reaction Ta(NH3)* → Ta* + NH3* on N-terminated ε-TaN(10-11)
functional: rev-vdW-DF2
remark: this method puts whole depositions too far uphill
reaction energy with each species adsorbed separately: -0.02 eV

rutile TiO2 with 2 In for Ti and 1 O vacancy in 12 formula units, lowest arrangement found, stress-free, space group Pm, the ideal rutile cell's axes a ≤ b
functional: r2SCAN+rVV10
remark: not checked against measurements; the rutile cell can't hold a distortion that may lower it
a: 4.640 Å
lattice parameter b: 4.640 Å
lattice constant c: 3.043 Å
Vf.u.: 32.72 Å³
max(abs(α − 90°), abs(β − 90°), abs(γ − 90°)): 2.6 °

(01-12)-oriented InF3 surface, reaction InCl2* + F* + SiCl4(g) → InCl3* + SiFCl3(g) at a top In atom (originally bonded to 6 F), simulation cell with a 1.17 nm² cross-section parallel to the surface
functional: RPBE//r2SCAN+rVV10
remark: not checked against measurements; a state may be metastable
energy change on ligand uptake: -0.20 eV

Ge–Sr pair (neutral atoms, isolated), state: lowest found, energy reference: free atoms
functional: scalar-relativistic CCSD(T)
remark: not checked against measurements
interaction potential at an internuclear distance of 2.6 Å: -0.803 eV

atomic F on the bare (001) surface of monoclinic WO3, θ = 0.92 nm⁻²
functional: r2SCAN+rVV10
remark: a self-trapped state could be lower; the gap nearly closes, so it's sensitive to the cell and method
shortest F-W bond length between adsorbate and surface: 1.91 Å

H/Si(001)-(2×1), H-covered everywhere but the reaction site, reaction Ge2H5* → GeH* + GeH4(g) (elimination from an adsorbed fragment; the group's GeH3 leaves with one of its own H atoms) at the two atoms of one dimer (Si-Ge2H5 and Si-H), cell cross-section 2.36 nm² parallel to the surface
functional: ωB97M-V//r2SCAN+rVV10
remark: not checked against measurements; the saddle covers only part of the step
ΔE‡ (from the start of the path): 1.60 eV
reverse barrier from an intermediate: 0.20 eV
overall barrier height, largest energy difference between any state and a later, higher one, counting desorption: 1.74 eV

the aqueous reaction NH2OH + GeH2(GeH3)2 → GeH2(GeH3)(ONH2) + GeH4, undissociated molecules at 1 mol/L in pure water, no explicit solvent
functional: LC-ωPBE-D3(BJ)/SMD//B3LYP-D4
remark: checked against only a few measurements
Gibbs free energy change for the reaction at 25 °C: 20.1 kJ/mol

gas-phase reaction TaEtF4 → TaF4 + Et
functional: a collision-limit estimate on ωB97M(2)//PBE0-D3(BJ)
remark: not checked against measurements
log10 k∞ (s⁻¹), upper bound, 200 °C: -11.5
log10 k∞ (s⁻¹), upper bound, 300 °C: -6.1
log10 k∞ (s⁻¹), upper bound, 400 °C: -2.3